First-principles data

Calculations on Mo5InB5 (Cmcm) with DFT-r2SCAN yield a volume of 11.6 Å³ per atom.
With DFT-r2SCAN, we obtain for RbCa3FeNb3O13 (No. 4) a density of 4.49 g/cm³ and a cohesive energy of 6.10 eV/atom.
Calculations on Zn4Se3S (P-43m) with DFT-HSE06 yield a calculated band gap of 2.50 eV.
With DFT-r2SCAN, we obtain for Sc4Zr3Pt8 (No. 221) a volume of 18.6 Å³ per atom.
With DFT-HSE06, we obtain for Ca9Y2O12 (No. 12) a calculated band gap of 5.27 eV.
With r2SCAN+U, we obtain for a neutral O vacancy in NiHf(BO3)2 (Pnn2) (O-rich) a formation energy of 6.73 eV.
With DFT-r2SCAN, we obtain for Ni21Ga2B6 (No. 225) (remark: the magnetic order is undecided) a magnetic moment of 0.07 μB per atom.
With r2SCAN with the RPA's correction, we obtain for neutral V_Pt in MoPt2 (No. 71) an energy of a vacancy of Pt with the RPA's correction of 2.60 eV.
Calculations on W6Re2PtC7 (No. 166) with DFT-r2SCAN yield a formation energy of -0.14 eV per atom.
With DFT-r2SCAN, we obtain for Mg12Sb6ON17(1 0 1) (No. 1) (remark: may be polar) a surface energy of 1.58 J/m².
With DFT-r2SCAN, we obtain for BaZrAs2 (R-3m) a shear modulus of 42 GPa and a Young's modulus of 104 GPa.
With r2SCAN+rVV10, we obtain for Mg3Sn3Sb2I12 (P3m1) a bulk modulus of 17 GPa.